Task: estimate the r2SCAN result for the (001) surface of Y3PSb2 in I4/mmm (8.9 Å film).
Answer: γ_surf 0.47 J/m²

Q: What does PBEsol give for the (112̄0) Au₂KTe₂Tl surface in #164 (9.3 Å film)?
A: The γ_surf is 0.31 J/m².

Task: estimate the HSE06 result for the (110) Ir₄RuY₅ surface in #123 (4.8 Å film) (remark: doubtful: it includes the strain energy of another functional's geometry).
Answer: γ_surf 1.40 J/m²

Task: estimate the HISS result for the (101̄0) GaNiTa surface in #189 (5.4 Å film) (remark: doubtful: it includes the strain energy of another functional's geometry).
Answer: γ_surf 3.07 J/m²

Task: estimate the PBEsol result for the (100) surface of BaIrRhB2 in I-4m2 (5.8 Å film).
Answer: γ_surf 1.78 J/m²

Task: estimate the PBEsol result for the (110) AgCu₂Zn₃ surface in #123 (8.0 Å film).
Answer: γ_surf 1.38 J/m²

Task: estimate the r²SCAN+SOC result for the (100) Ge₂IrLaMg surface in #119 (8.3 Å film) (remark: doubtful: it includes the strain energy of another functional's geometry).
Answer: γ_surf 1.28 J/m²

Q: What does MACE-MPA-0 (machine-learned potential) give for the (100) Ga₂Ru₂Sc surface in #127 (3.5 Å film)?
A: The γ_surf is 1.66 J/m².

Q: What does PBEsol give for the (010) Ba₃O₆Tc surface in #12 (6.0 Å film)?
A: The γ_surf is 0.53 J/m².

Q: What does AM05 give for the (10-10) surface of MgZn2O3 in P-3m1 (10.4 Å film) (remark: doubtful: it includes the strain energy of another functional's geometry)?
A: The γ_surf is 2.75 J/m².

Task: estimate the HSE06 result for the (100) Pd₃Zr surface in #139 (7.9 Å film) (remark: doubtful: it includes the strain energy of another functional's geometry).
Answer: γ_surf 1.88 J/m²

Task: estimate the SevenNet-l3i5 (machine-learned potential) result for the (100) LaNRhSi surface in #129 (7.9 Å film).
Answer: γ_surf 1.00 J/m²

Q: What does vdW-DF3-opt2 give for the (100) surface of CaNiRuGe2 in I-4m2 (4.0 Å film) (remark: doubtful: it includes the strain energy of another functional's geometry)?
A: The γ_surf is 1.54 J/m².

Q: What does r2SCAN give for the (110) surface of LiTaIrAl in F-43m (10.8 Å film)?
A: The γ_surf is 2.46 J/m².

Task: estimate the r2SCAN result for the (001) surface of Ba4SiCl4 in C2/m (9.7 Å film).
Answer: γ_surf 0.13 J/m²

Task: estimate the PBEsol result for the (100) surface of LaPt3Sb in I4mm (6.2 Å film).
Answer: γ_surf 1.18 J/m²